First-principles data

Formula  Case  Functional  Remark  Result
isolated neutral Mn–Bi atom pair  lowest state found, positive when the dipole vector (− to +) points toward Bi  scalar-relativistic r²SCAN  -  dipole moment (1.4 Å apart) -0.03 D; dipole moment (1.5 Å apart) -0.41 D; dipole moment (1.6 Å apart) -0.78 D; dipole moment (1.8 Å apart) -1.87 D; dipole moment (2 Å apart) -2.39 D; dipole moment (2.2 Å apart) -2.77 D
gaseous Co(triaz)2  triaz: 1,3-diisopropyltriazenido  PBE0-D3(BJ)  a ground state's spin is unsure  dipole moment 0.01 D; HOMO energy -6.00 eV; theoretical HOMO-LUMO gap 4.56 eV; zero-point energy 1070.1 kJ/mol; standard entropy at 298 K 731 J/(mol K); harmonic wavenumber of the strongest infrared band 1396 cm-1
isolated neutral He–Al atom pair  lowest state found, positive when the dipole vector (− to +) points toward Al  scalar-relativistic r²SCAN  -  dipole moment (0.05 Å apart) 0.06 D; dipole moment (0.07 Å apart) 0.17 D; dipole moment (0.1 Å apart) 0.21 D; dipole moment (0.125 Å apart) 0.12 D; dipole moment (0.15 Å apart) 0.02 D; dipole moment (0.2 Å apart) -0.10 D
isolated neutral Rb–Os atom pair  lowest state found, positive when the dipole vector (− to +) points toward Os  scalar-relativistic r²SCAN  -  dipole moment (0.8 Å apart) -0.31 D; dipole moment (0.9 Å apart) -0.77 D; dipole moment (1 Å apart) -0.58 D; dipole moment (1.1 Å apart) -0.12 D; dipole moment (1.2 Å apart) 0.07 D; dipole moment (1.3 Å apart) -0.02 D
isolated neutral B–Cr atom pair  lowest state found, positive when the dipole vector (− to +) points toward Cr  scalar-relativistic r²SCAN  -  dipole moment (0.1 Å apart) 1.89 D; dipole moment (0.125 Å apart) 3.08 D; dipole moment (0.15 Å apart) 3.03 D; dipole moment (0.2 Å apart) 2.80 D; dipole moment (0.25 Å apart) 2.55 D; dipole moment (0.3 Å apart) 2.30 D
gaseous AsMe2(iPr)  name: isopropyldimethylarsine  ωB97M-V without VV10//ωB97X-D3(BJ)  -  dipole moment 0.99 D
gaseous BCl3(PH3)  name: trichloro(phosphine)boron  ωB97M-V without VV10//ωB97X-D3(BJ)  -  dipole moment 5.57 D
isolated neutral Rb–Re atom pair  lowest state found, positive when the dipole vector (− to +) points toward Re  scalar-relativistic r²SCAN  -  dipole moment (1.4 Å apart) -0.59 D; dipole moment (1.5 Å apart) -0.73 D; dipole moment (1.6 Å apart) -1.05 D; dipole moment (1.8 Å apart) -2.44 D; dipole moment (2 Å apart) -4.61 D; dipole moment (2.2 Å apart) -6.17 D
gaseous [BMe3]2  -  PBE0-D3(BJ)  -  dipole moment 0.00 D; HOMO energy -8.50 eV; theoretical HOMO-LUMO gap 7.91 eV; zero-point energy 593.7 kJ/mol; standard entropy at 298 K 510 J/(mol K); harmonic wavenumber of the strongest infrared band 1325 cm-1
gaseous W(C2H4)(CO)5  -  PBE0-D3(BJ)  -  dipole moment 2.72 D; HOMO energy -6.60 eV; theoretical HOMO-LUMO gap 4.92 eV; zero-point energy 252.7 kJ/mol; standard entropy at 298 K 503 J/(mol K); harmonic wavenumber of the strongest infrared band 2077 cm-1
gaseous Ga(N(CH3)2)F2  -  ωB97X-D3(BJ)  -  dipole moment 3.30 D
an isolated pair of neutral Ar and Ni atoms  lowest electronic state found, positive if the Ni end is positive  scalar-relativistic r²SCAN  -  dipole moment (1.8 Å apart) -0.61 D; dipole moment (2 Å apart) -2.72 D; dipole moment (2.2 Å apart) -2.44 D; dipole moment (2.4 Å apart) -2.06 D; dipole moment (2.6 Å apart) -1.64 D; dipole moment (2.8 Å apart) -1.25 D
gaseous AsMe2(SMe)  -  PBE0-D3(BJ)  -  dipole moment 1.02 D; HOMO energy -6.42 eV; theoretical HOMO-LUMO gap 6.02 eV; zero-point energy 296.8 kJ/mol; standard entropy at 298 K 398 J/(mol K); harmonic wavenumber of the strongest infrared band 3057 cm-1
isolated neutral Ir–Au atom pair  lowest state found, positive when the dipole vector (− to +) points toward Au  scalar-relativistic r²SCAN  -  dipole moment (1.6 Å apart) 0.68 D; dipole moment (1.8 Å apart) 0.97 D; dipole moment (2 Å apart) 0.15 D; dipole moment (2.2 Å apart) 0.03 D; dipole moment (2.4 Å apart) -0.14 D
isolated neutral Sc–Ag atom pair  lowest state found, positive when the dipole vector (− to +) points toward Ag  scalar-relativistic r²SCAN  -  dipole moment (2 Å apart) -1.44 D; dipole moment (2.2 Å apart) -1.71 D; dipole moment (2.4 Å apart) -2.02 D
gaseous MoCl3(NCMe)  name: (acetonitrile)trichloromolybdenum  ωB97M-V without VV10//ωB97X-D3(BJ)  -  dipole moment 9.89 D